First-principles data

According to rev-vdW-DF2, an ordered monolayer of the amine C4H11N (R-NH2 → RNH2*, R = butyl) on bare Cu(100) (4.51 molecules per nm², 2 per cell) (remark: not checked against measurements; not every molecule is bonded to the surface) has a monolayer formation energy per molecule from the uncoated substrate and the vapor (negative values favorable) of -0.93 eV and a reaction energy per unit area relative to the uncoated surface and gas-phase molecules (negative = favorable) of -4.2 eV/nm².

According to optB88-vdW on rev-vdW-DF2 geometries, an ordered monolayer of the thiol C12H26S (R-SH → RS* + H*, R = dodecyl, H* on a surface anion) on clean (001) surface of monoclinic HfO2 (coverage 2.53 molecules nm⁻², 2 per surface cell) (remark: not checked against measurements; includes a rearrangement of the surface) has a monolayer formation energy per molecule from the uncoated substrate and the vapor (negative values favorable) of -2.86 eV.